| Compound | Space group | System | Functional | Remark | Result |
|---|---|---|---|---|---|
| C9H5N | P-1 | (001) in-plane biaxial strain of -0.75% | PET-OMAD-S+D3(BJ) (machine-learned potential) | - | energy relative to the unstrained cell 0.120 meV/atom; mean in-plane stress, positive in tension -0.155 GPa |
| AsBr2Pb4Sb | P2/m | - | r2SCAN | - | formation energy -0.53 eV per atom |
| CuPd2Sn4 | R-3m | - | r2SCAN | - | calculated band gap 0.00 eV |
| Y3ScO6 | R3 | +0.8% uniaxial strain along [0001] | PBEsol | - | calculated band gap 4.59 eV |
| Cu2CoSnS4 | Fmm2 | - | PBEsol | - | largest spin moment on one atom 1.858 μB |
| GaAl4As2Sb3 | I-4m2 | - | PET-OMat-S+D3(BJ) (machine-learned potential) | - | shear modulus (Hill average) 31.70 GPa; Young's modulus (Hill average) 80.71 GPa; elastic constant C11 108.7 GPa; elastic constant C12 25.34 GPa; elastic constant C13 44.65 GPa; elastic constant C33 86.41 GPa |
| Ti5Nb | Amm2 | - | PBEsol | - | formation energy 0.05 eV per atom |
| C18H16O4S2 | P21/c | - | M11 | - | calculated smallest direct gap 8.141 eV |
| La3RhSe2 | I4/mmm | - | PBEsol | - | volume 26.9 Å³ per atom |
| MgScBi | P4/nmm | - | MACE-MPA-0 (machine-learned potential) | - | formation energy -0.38 eV per atom |
| CuGaHgIr | I-4m2 | - | PBEsol | - | formation energy 0.09 eV per atom |
| As5Ga6P | Cm | (010) in-plane biaxial strain of -3% | r2SCAN | - | lattice constant a 6.687 Å; lattice constant b 12.16 Å; lattice constant c 6.686 Å; density 5.339 g/cm³; mean distance to the nearest neighbour 2.372 Å; shortest distance from P to its first shell of neighbours 2.330 Å |
| Ru2Co2Cu | I4mm | - | PET-OMat-S (machine-learned potential) | without LO-TO splitting | highest zone-center phonon frequency 260 cm⁻¹ |
| InSeBr | P3m1 | - | SCAN | doubtful: it includes the strain energy of another functional's geometry | formation energy -0.84 eV per atom |
| BaMgNi5P2 | P4/mmm | - | PBEsol | - | density of states within about 0.2 eV of the Fermi level 0.654 states/eV per atom |
| Cd3Mg2O6Zn | P2/m | uniaxially strained by -1.5% along [010] | SevenNet-l3i5 (machine-learned potential) | - | energy relative to the unstrained cell 1.282 meV/atom; uniaxial stress, positive in tension -2.253 GPa |